Calculated properties

formula  space group  case  functional  remark  result
amorphous In-Ga-Zn oxide (In:Ga:Zn = 1:4:1)  -  In atom (with a share of the trapped electrons; neighbours O at 2.11, 2.17, 2.24, 2.46 and 2.46 Å; nearest metal Ga at 2.56 Å; 2.75 Å from the defect) at interstitial H (charge -1; as a hydroxyl; nearest metals In at 2.4 Å, Ga at 2.5 Å, Ga at 2.7 Å, In at 2.8 Å and In at 2.8 Å)  DFT (r2SCAN)  such values missed their lab check, which had only other elements; a learned potential made the glass; metals trap two of the electrons, and in HSE06 such forms are almost never as stable as charge +1; includes a lasting rearrangement of the glass  quadrupole coupling C_Q of ¹¹⁵In -314 MHz; field-gradient asymmetry η 0.53
adsorbate-free Mo(110)  -  band of the C-H stretch of CH3 bonded to N (the higher in wavenumber of 2 such; 2 modes per cell) at the reacting site after the step SiMe3(NMe2) → SiMe3* + NMe2*, cell area 1.1 nm²  DFT (PBEsol)  such values missed their lab check in r2SCAN+rVV10; the product may have lower forms  harmonic wavenumber (intensity-weighted mean) 2891 cm-1
alpha-quartz silicon dioxide  P3221, no. 154  defect pair of substitutional Al on the Si site and substitutional S on the O site (Al_{Si}–S_{O}), charge +2, spin 1/2, about C1 symmetry, nucleus: O with 1 Si at 1.61 Å and 1 Al at 1.68 Å, 2.82 Å from the atom with the most spin  hybrid DFT (HSE06)  -  principal ¹⁷O hyperfine value (smallest in size) -8.09 MHz; principal ¹⁷O hyperfine value (middle in size) -8.18 MHz; principal ¹⁷O hyperfine value (largest in size) -23.9 MHz; core-polarization part of the isotropic ¹⁷O hyperfine coupling 3.95 MHz
isolated Mo adatom on Al(111) with 25% Mn in the top layer  -  -  transition-state theory on PBEsol  not checked against measurements; the adatom is metastable, as it's lower once it enters or rearranges the surface; the adatom is partly embedded, or the surface buckles under it; the added element's arrangement is assumed; the prefactor is assumed, and may be tenfold off  rate per path of exchange with a surface atom (25 °C) 1.2e+08 s⁻¹; rate per path of exchange with a surface atom (100 °C) 1.4e+09 s⁻¹; rate per path of exchange with a surface atom (250 °C) 2.3e+10 s⁻¹; rate per path of exchange with a surface atom (400 °C) 1.2e+11 s⁻¹
amorphous In-Ga oxide (In:Ga = 1:1)  -  Ga atom (bonded to 4 O; to 5 O without the defect; 3.01 Å from the defect) at interstitial H (charge +1; as a hydroxyl; nearest metals In at 2.5 Å, Ga at 2.7 Å, In at 2.7 Å, In at 2.8 Å and Ga at 2.9 Å)  LAK on r²SCAN geometries  such values missed their lab check; a learned potential made the glass; the sign means little, as η is near 1  quadrupole coupling C_Q of ⁷¹Ga 30.8 MHz
gallium(III) nitride (GaN)  P63mc, no. 186  indium on the gallium site at the undissociated basal-plane screw dislocation, Burgers vector 1/3⟨11-20⟩, line along ⟨11-20⟩, core structure: shuffle set, in the middle of a six-membered ring, one defect per 12.7 Å of line  HSE06 on r²SCAN geometries  the same calculation in r2SCAN missed its lab check in Si  binding energy to the dislocation (positive if they attract, charge 0) 0.78 eV
aminated monoclinic HfO2(001) covered with bridging NH2 (3.8 per nm²) and bridging OH (3.8 per nm²)  -  band of the O-H stretch of hydrogen-bonded OH bonded to two Hf (3 modes per cell) at the reacting site before the step N-H* + HfCl4 → N-HfCl3* + HCl, cell area 1.1 nm²  r²SCAN+rVV10  such values missed their lab check in r2SCAN+rVV10  harmonic wavenumber (intensity-weighted mean) 3070 cm-1; harmonic wavenumber with D in place of H 2240 cm-1
atomic H coadsorbed with Cp on Rh(211) (Cp preadsorbed at 1.7 per nm²)  -  surface cell area 1.78 nm²  RPBE//rev-vdW-DF2  the same calculation in rev-vdW-DF2 missed its lab check on clean surfaces; the search may have missed a lower arrangement of the layer  formation energy (against H2(g)) -0.46 eV
amorphous InGaZnO_x (In/Ga/Zn molar ratio 5/1/6)  -  Ga atom (bonded to 4 O; 2.95 Å from the defect) at interstitial H (charge -1; as a hydroxyl; nearest metals Zn at 2.3 Å, Zn at 2.4 Å, Zn at 2.5 Å, In at 2.9 Å and Zn at 2.9 Å)  LAK on r²SCAN geometries  such values missed their lab check; a learned potential made the glass; it may ionize in a larger cell; metals trap two of the electrons, and in HSE06 such forms are almost never as stable as charge +1; includes a lasting rearrangement of the glass  quadrupole coupling C_Q of ⁷¹Ga -8.6 MHz
a 6-atom Mg cluster on Si(100)-(2×1), with one H on each dimer atom  -  lowest form found, unreacted with the surface  r²SCAN+rVV10  this method missed its lab check; the intact adatom is only metastable; a larger cell may hold a lower, longer shape; rests on an intact structure that is metastable against reacting with the surface  binding energy per atom against isolated adatoms (positive if bound) 0.39 eV; energy to detach one atom as an isolated adatom 0.70 eV
the gas-phase ligand exchange CrO2Cl2 + SiH2Cl2 → CrH(O)2Cl + SiHCl3  -  -  transition-state theory with Eckart tunneling on PW6B95-D3(BJ)//ωB97X-D3(BJ)  not checked against measurements  log10 of the rate constant in cm³ molecule⁻¹ s⁻¹ (100 °C, high-pressure limit) -28.6; log10 of the rate constant in cm³ molecule⁻¹ s⁻¹ (200 °C, high-pressure limit) -25.7; log10 of the rate constant in cm³ molecule⁻¹ s⁻¹ (300 °C, high-pressure limit) -23.8; log10 of the rate constant in cm³ molecule⁻¹ s⁻¹ (400 °C, high-pressure limit) -22.5
hydroxylated (0001) surface of α-Al2O3 with a bridging OH density of 15.3 nm⁻²  -  Zr atom (in ClZr; bonded to Cl, and to 3 O of the surface) of the adsorbed product of the step O-H* + (O)2ZrCl2* → (O)3ZrCl* + HCl (earlier: ZrCl4 binds at O-H and loses Cl as HCl, then the grafted group loses Cl as HCl to another O-H), 0.73 nm⁻² coverage  r²SCAN+rVV10  the product may have lower forms  bond length Zr-Cl 2.43 Å; shortest bond length Zr-O (to the surface) 1.91 Å; longest bond length Zr-O (to the surface) 1.93 Å; height above the adsorbate-free surface's top heavy atom 0.9 Å
wurtzite ZnO alloyed with Mn at 4.17% of the cation sites  -  unstressed, disorder represented by a single Zn46Mn2O48 quasirandom cell  DFT (r2SCAN)  the same calculation in r2SCAN+rVV10 missed its lab check; the gap is narrow, which makes responses unsure  optical permittivity perpendicular to c 4.56; optical permittivity along c 4.60
amorphous InGaZnO_x (In/Ga/Zn molar ratio 4/1/1)  -  O atom (bonded to 3 In and 1 Ga; 3.65 Å from the defect) at interstitial H (charge -1; as a hydroxyl; nearest metals Zn at 2.4 Å, In at 2.5 Å, Zn at 2.7 Å, In at 2.8 Å and In at 3.0 Å)  DFT (r2SCAN)  such values missed their lab check; a learned potential made the glass; it may ionize in a larger cell; metals trap two of the electrons, and in HSE06 such forms are almost never as stable as charge +1  quadrupole coupling C_Q of ¹⁷O -2.96 MHz; field-gradient asymmetry η 0.30
wurtzite zinc(II) oxide  P63mc, no. 186  substitutional Co on the Zn site (Co_{Zn}), neutral defect with 3 unpaired electrons, concentration 1 × 10²⁰ cm⁻³  PBEsol (partly with r²SCAN force constants) + T-matrix and Boltzmann transport  the same calculation in r2SCAN missed its lab check; leaves out scattering by the defect's spin or reorientation; the change in the bonds probably reaches beyond the atoms calculated; the longest shear waves are probably too slow; sensitive to a small gap between the defect's levels  mean phonon-defect scattering rate (0.5 THz) 0.0024 ns⁻¹; mean phonon-defect scattering rate (1 THz) 0.038 ns⁻¹
Si dangling bond (backed by three Si) with added OH near the Si2N2O/Si(001) interface  -  located in Si, interface 2 at a distance of 1.0 Å  HISS  one site in one model; the site was built around H, so may be tight; a lower structure may be missing; its depth differs with its charge; not checked against measurements  binding energy (positive if bound) relative to a free OH radical (charge 0 before and after) 4.33 eV; binding energy (positive if bound) relative to a free OH radical (Fermi level at the VBM of Si) 4.25 eV; binding energy (positive if bound) relative to a free OH radical (Fermi level at mid-gap of Si) 4.33 eV; binding energy (positive if bound) relative to a free OH radical (Fermi level at the CBM of Si) 4.19 eV
Pd in place of one Si atom 3.1 Å below the Si-terminated PtSi(011) surface  -  axes b < a < c  rev-vdW-DF2  -  height of Pd above the clean surface's top atoms -2.80 Å; displacement of Pd from the lattice site 0.34 Å; distance from Pd to the nearest Si 2.49 Å; distance from Pd to the nearest Pt 2.66 Å; Bader charge of Pd -0.21 e; largest displacement of a host atom 0.60 Å
HfZrO4  Pc  Al on Zr's site next to a vacancy of O, polar orthorhombic phase, Hf and Zr in alternate (001) planes, charge 0, spin 1/2, on the O site with 2 Hf and 2 Zr at a mean 2.19 Å, about C1 symmetry, nucleus: O with 2 Hf at 2.11 to 2.19 Å and 2 Zr at 2.19 to 2.36 Å, 4.11 Å from the atom with the most spin  PBEsol on HSE06 geometries  -  isotropic ¹⁷O hyperfine coupling a -5.82 MHz; axial ¹⁷O hyperfine coupling b (A∥ = a + 2b) -2.48 MHz; net spin on the atom (in its Voronoi cell) 0.047 electrons
boron arsenide (BAs)  F-43m, no. 216  under (001)[110] shear, all other stress components relaxed  DFT (r2SCAN)  -  strain energy (at 28% shear strain) 436.1 meV/atom
splitting of VO(OH)2-OVO(OH)2 (V2O5 model cluster) at the V–O bond by H2O2 (its O–O bond remaining unbroken) under aqueous conditions  -  1 M etchant, 3 more waters treated explicitly, bond from the metal to the incoming group forms first  LC-ωPBE-D3(BJ)/SMD//B3LYP-D4  this method missed its lab check; the metal has fewer neighbors than in many solids, so may react far more easily than its film; the metal may hold too few waters; ωB97M-V's barriers on metals are below measured ones; forms with a further bridge, which can be much lower, were left out  Gibbs energy barrier at 25 °C (largest rise from the reactants or any minimum reached first) 41.1 kJ/mol; log10 of the Eyring rate per bond in s⁻¹ (25 °C, 1 mol/L of etchant) 5.6
adsorbate-free W(110)  -  surface W atom (bonded to 10 W, and to 2 C of the adsorbate; 0.1 Å above the adsorbate-free surface's top heavy atom; one of 2 alike) beside the adsorbed product of the step CoCp2 → Co(C5H5)* + C5H5*, 0.88 nm⁻² coverage  r²SCAN ΔSCF on r²SCAN+rVV10 geometries  its lab check passed, but had no case like this; the product may have lower forms  core-level W 4f7/2 binding energy (from the Fermi level, calibrated to one measured line) 31.24 eV; core-level W 4f7/2 binding-energy shift (relative to the substrate's own line) -0.15 eV; initial-state part of the W 4f7/2 shift (relative to the substrate's own line) 0.00 eV; final-state (screening) part of the W 4f7/2 shift (relative to the substrate's own line) -0.15 eV
wurtzite aluminum nitride  -  substitutional Li on the Al site (Li_{Al}), charge 0, spin 1, about Cs symmetry, nucleus: Al with 4 N at 1.87 to 1.89 Å, 1.89 Å from the atom with the most spin, mean of 2 alike  PBEsol on HSE06 geometries  the sign means little, as η is near 1  quadrupole coupling eQVzz/h of ²⁷Al -3.31 MHz
c-boron phosphide  -  Mo interstitial (Mo_{i}), charge-neutral  DFT (r2SCAN)  rough, as an atom is too loosely held to be harmonic  stretching force constant between Mo and B (the nearest B) 10.0 eV/Å²; stretching force constant between Mo and B (the 2nd to 4th nearest B) 9.3 eV/Å²; stretching force constant between Mo and P (the 3 nearest P) 9.1 eV/Å²; stretching force constant between Mo and P (the 4th to 6th nearest P) 9.1 eV/Å²
gaseous Sn(NH2)2  -  name: diamidotin  G0W0@ωB97X-D3(BJ)//ωB97X-D3(BJ)  not checked against measurements  binding energy of occupied level 8 (counted from the highest, with levels of like energy grouped) 25.7 eV
elementary step CH3CH2I* ⟶ CH3CHI* + H* on a Ru(0001) surface precovered with 1,5-cyclooctadiene at 1.3 nm⁻²  -  1.59 nm² cell, cod: 1,5-cyclooctadiene  rev-vdW-DF2  a lower path, on which other bonds change too, may exist; a reactant or product has no intact minimum; further bonds break past the saddle  C-H distance in the transition state (breaking bond) 1.43 Å; magnitude of the transition state's imaginary frequency (rigid slab) 882 cm-1; net Bader charge on the adsorbate in the transition state -0.13 e; zero-point correction to the forward barrier -0.15 eV
rhombohedral antimony tritelluride  -  substitutional B on the Te site (B_{Te}), 6c site, 3 Sb neighbors, mean distance 3.00 Å, chemical potentials giving the lowest formation energy: Δμ(B) = 0 eV, Δμ(Te) = -0.22 eV (elemental references)  r²SCAN+rVV10 with HSE06 band edges + a hydrogenic model with r²SCAN's band mass  an unsure finite-size correction; not checked against measurements  formation energy with Fermi level at valence band top (charge 0) 2.65 eV
HfS2:Ta (space group P-3m1) with Ta substituting 4.17% of Hf, [Ta_Hf] = 6.2×10²⁰ cm⁻³  -  no SOC, bulk layered, periodic neutral dopants at the undoped r2SCAN+rVV10 lattice constants, -3m site  r²SCAN on r²SCAN+rVV10 geometries  not checked against measurements; another form is close in energy, and other methods may prefer it; its carriers are neither clearly free nor bound  mean energy of the minority-spin Ta d level in the conduction band (above the valence band edge) 1.63 eV; bottom of the minority-spin Ta d level in the conduction band (above the valence band edge) 1.61 eV; top of the minority-spin Ta d level in the conduction band (above the valence band edge) 1.65 eV; filling of the minority-spin Ta d level in the conduction band 0.0 %; share on Ta of the minority-spin Ta d level in the conduction band 36 %
amorphous InGaZnO_x (In/Ga/Zn molar ratio 2/3/1)  -  Zn atom (bonded to 4 O; 3.01 Å from the defect) at an O vacancy with one H 2.9 Å away (charge -1; as H on metal; the missing O was bonded to 1 In and 2 Ga; the metals nearest to the vacant site are Ga at 1.4 Å, Ga at 1.6 Å, In at 2.2 Å, Ga at 2.8 Å and Ga at 3.5 Å)  LAK on r²SCAN geometries  such values missed their lab check; a learned potential made the glass; metals trap two of the electrons, and in HSE06 such forms are almost never as stable as charge +1  quadrupole coupling C_Q of ⁶⁷Zn -26.8 MHz
aqueous-phase F⁻ attack that cleaves the Si–N bond of the SiN_x model cluster Si(NH2)3-NH2  -  etchant 1 mol dm⁻³, 1 additional explicit solvent water, associative mechanism  ωB97M-V/C-PCM//B3LYP-D4  this method missed its lab check; with so few waters the separated reactants lie too high, so the etchant seems too reactive  Gibbs energy of the reactant complex relative to the separated reactants (25 °C) 22.3 kJ/mol; Gibbs energy of the first transition state relative to the separated reactants (Si-F forms, 25 °C) 46.4 kJ/mol; Gibbs energy of the first intermediate relative to the separated reactants (adduct, 25 °C) 27.9 kJ/mol; Gibbs energy of the second transition state relative to the separated reactants (H transfer, 25 °C) 37.7 kJ/mol; Gibbs energy of the second intermediate relative to the separated reactants (adduct, 25 °C) 45.4 kJ/mol; Gibbs energy of the third transition state relative to the separated reactants (Si-N breaks, 25 °C) 71.1 kJ/mol
amorphous GaZnO_x (Ga/Zn = 1/1)  -  O atom (bonded to 1 Ga and 2 Zn at 1.81 to 1.95 Å), sample 5, generated by quenching, no defect introduced  LAK on r²SCAN geometries  such values missed their lab check; a learned potential made the glass  quadrupole coupling C_Q of ¹⁷O 4.50 MHz
amorphous GaZnO_x (Ga/Zn = 2/1)  -  Zn atom (bonded to 5 O; to 3 O without the defect; 2.59 Å from the defect) at interstitial H (charge +1; as a hydroxyl; nearest metals Zn at 2.4 Å, Ga at 2.4 Å, Ga at 2.6 Å, Zn at 2.6 Å and Ga at 2.8 Å)  DFT (r2SCAN)  not checked against measurements; a learned potential made the glass; includes a lasting rearrangement of the glass; without the cell's charged background, about 0.2 eV higher per unit of positive charge; with the core hole its sign may differ  initial-state Zn 1s binding-energy shift (relative to its element's mean in the defect-free film) 0.74 eV; initial-state Zn 1s binding-energy shift (relative to the same atom without the defect) -0.04 eV
bare tetragonal SrTiO3(001), TiO2-ended  -  ordered monolayer of the amine C4H11N (R-NH2 → RNH2*, R = butyl)  rev-vdW-DF2  this kind of calculation missed its lab check  packing density with the lowest energy per molecule (out of 3.3 and 4.95) 3.30 molecules/nm²